Ba2ThCu2Se5 [C2/m], (010) surface, 6.3 Å film by HSE06 hybrid DFT -> mean distance to the closest neighbouring atom 2.615 Å, slab thickness between the outermost nuclei 4.823 Å, minimum nearest-neighbour distance 2.327 Å
Co₂Si₃ [P3̄m1, trigonal], (0001) facet, 9.3 Å thick film by r2SCAN meta-GGA -> mean distance to the closest neighbouring atom 2.284 Å, slab thickness between the outermost nuclei 7.850 Å, minimum nearest-neighbour distance 2.258 Å
YMoN₃ [P2₁/m, monoclinic], (010) facet, 5.4 Å thick film by HSE06 hybrid DFT -> mean distance to the closest neighbouring atom 1.897 Å, slab thickness between the outermost nuclei 4.007 Å, minimum nearest-neighbour distance 1.689 Å
TiCoSi [P2₁/m, monoclinic], (010) facet, 5.5 Å thick film by DFT (PBEsol) -> mean distance to the closest neighbouring atom 2.318 Å, slab thickness between the outermost nuclei 4.101 Å, minimum nearest-neighbour distance 2.165 Å
Nb5V [C2/m], (100) surface, 14.5 Å film by r2SCAN meta-GGA -> mean distance to the closest neighbouring atom 2.718 Å, slab thickness between the outermost nuclei 12.70 Å, minimum nearest-neighbour distance 2.617 Å
CoSb2O3Br2 [P-1], sheet, 2 layers by r2SCAN+rVV10 (remark: not the ground state) -> mean distance to the closest neighbouring atom 2.160 Å, thickness excluding van der Waals radii 13.94 Å, mean interlayer spacing ⟨d⟩ 8.011 Å
Mg₃ScNi₄ [P4/mmm, tetragonal], (110) facet, 6.5 Å thick film by r2SCAN meta-GGA -> mean distance to the closest neighbouring atom 2.566 Å, slab thickness between the outermost nuclei 4.616 Å, minimum nearest-neighbour distance 2.472 Å
AcScTeO₆ [P312, trigonal], (112̄0) facet, 8.0 Å thick film by HSE06 hybrid DFT -> mean distance to the closest neighbouring atom 1.943 Å, slab thickness between the outermost nuclei 7.245 Å, minimum nearest-neighbour distance 1.835 Å